First-principles data

monoclinic Sr₃Zn₂Sn₄ (C2/m, no. 12) by r²SCAN -> stiffness matrix element C46 -5.2 GPa
tetragonal Rh₃Cu₄ (I4/mmm, no. 139) by r²SCAN -> stiffness matrix element C11 296 GPa, stiffness matrix element C12 153 GPa, stiffness matrix element C13 178 GPa, stiffness matrix element C33 217 GPa, stiffness matrix element C44 123 GPa, stiffness matrix element C66 87.6 GPa